Computed values

Within LAK on r2SCAN geometries, an O atom (bonded to 1 In and 3 Zn; 3.83 Å from the defect) at an O vacancy (charge 0; the missing O was bonded to 2 In and 1 Ga; nearest metals In at 2.0 Å, In at 2.4 Å, Ga at 2.6 Å, Zn at 3.1 Å and In at 3.8 Å) in amorphous indium gallium zinc oxide with an atomic ratio of In:Ga:Zn = 1:1:2 (remark: such values missed their lab check; a learned potential made the glass) is found to have an oxygen-17 quadrupolar coupling C_Q of -1.45 MHz.

Within HSE06-D3//r2SCAN+rVV10, HF adsorbed on the clean α-Al₂O₃(0001) surface (coverage 0.73 per nm², reacted: split into F (on Al) and H (on O), 1 F-H bond opened) (remark: not checked against measurements) is found to have a reactive adsorption energy relative to the gas-phase molecule (negative = exothermic) of -2.35 eV.